Calculated properties

formula  system  functional  remark  energy barrier for the domain wall to step through the defect in the easier direction [eV]  activation energy of the single wall step that crosses the defect, taken in the harder direction [eV]  ΔE_barrier for the DW to pass the defect, overall, easier direction [eV]  overall DW propagation barrier across the defect site (harder direction) [eV]  domain-wall propagation barrier in the absence of the defect, at equal wall area [eV]
substitutional Sc on the Ga site at the 180° domain wall lying in the (11-20) plane of wurtzite GaN  the armchair inversion boundary, charge 0, one defect per 114 Å² of wall, wall moving held flat  r²SCAN on r²SCAN+rVV10 geometries  not checked against measurements  2.070  2.070  2.374  2.387  2.256